When F$_{34}$Fe$_{7}$Sn$_{7}$ (C2/m, No. 12) (using the Fe$_{7}$Pb$_{7}$F$_{34}$ cell parameters) is calculated with LDA+U, the largest on-site spin moment is 4.254 μB.
We ran GGA-PBEsol on Sr6Pt2Au (P-31m) and found that its formation energy from the elements is -0.56 eV atom⁻¹.